Simulation summary

Q: What does r²SCAN give for Pd<sub>6</sub>Au<sub>3</sub>Ga (space group P2<sub>1</sub>/m)?
A: The formation energy from the elements is -0.26 eV atom⁻¹.